At the PBEsol level, AgCuHgGeS4 (I-4) shows an elastic constant C44 of 30.47 GPa, a Hill-averaged Poisson ratio of 0.360, a longitudinal wave velocity of the polycrystalline aggregate of 4.242 km/s, a vt (polycrystal) of 1.983 km/s and a Debye temperature derived from elastic moduli of 241.4 K.